Computed values

## gaseous TiCpH3⁻, doublet, anion of: (cyclopentadienyl)trihydridotitanium
ωB97X-D3(BJ) results
minimum H-Ti-H angle: 99 degrees
largest angle subtended at Ti by two H atoms: 110 degrees